Computed values

Formula  System  Method  Shortest S-Cu distance from the solute [Å]  Bader charge of the S solute [e]  Voronoi volume of the S solute [Å³]
S at the Σ13 (510)[001] symmetric tilt grain boundary in fcc Cu  most stable site, one solute atom per 0.98 nm²  DFT (r2SCAN)  2.26  -0.78  12.5